First-principles data

| Crystal | Theory | VBM of TeO2 relative to NaYS2 [eV] | CBM of TeO2 relative to NaYS2 [eV] |
|---|---|---|---|
| P41212 TeO2(110) on R-3m NaYS2(0001) | r2SCAN+rVV10 with HSE06 band edges | -0.929 | 0.0153 |